Calculated properties

r2SCAN gives orthorhombic Ba<sub>2</sub>BN<sub>2</sub>F [Pnma] an average second-order on-site IFC of Ba atoms of 92 N/m, an average second-order on-site IFC of B atoms of 568 N/m, an average second-order on-site IFC of N atoms of 313 N/m and an average second-order on-site IFC of F atoms of 57 N/m. r2SCAN predicts that tetragonal SmPS<sub>4</sub> [I4<sub>1</sub>/acd] (at 600 K) has a frequency at 50% cumulative lattice thermal conductivity for 100 nm grains of 36 1/cm and a frequency at 90% cumulative lattice thermal conductivity for 100 nm grains of 70 1/cm.